{"compound": "rocksalt-structured Al₀.₆₇Sc₀.₃₃N with substitutional Ga at a cation fraction of 16.7%", "system": "0 GPa, Al₂₄Sc₁₆Ga₈N₄₈ quasirandom supercell, single configuration", "method": "r²SCAN+rVV10", "effective coordination number of Al": 5.9, "mean bond length of Al [Å]": 2.072, "effective coordination number of Sc": 5.9, "mean bond length of Sc [Å]": 2.170, "effective coordination number of Ga": 5.8, "mean bond length of Ga [Å]": 2.117}
{"compound": "tetragonal (P42/nmc) HfO2 with Al on 6.25% of the cation sites, compensating vacancies on 1.56% of the O sites and uncompensated vacancies on 1.56% of the O sites", "system": "stress-free, one quasi-random Hf30Al2O62 cell", "method": "r²SCAN+rVV10", "remark": "the tetragonal cell is distorted, and is tetragonal only on average", "effective coordination number of Al": 4.0, "mean bond length of Al [Å]": 1.795, "effective coordination number of Hf": 6.5, "mean bond length of Hf [Å]": 2.129, "effective coordination number of O": 3.2, "mean bond length of O [Å]": 2.101}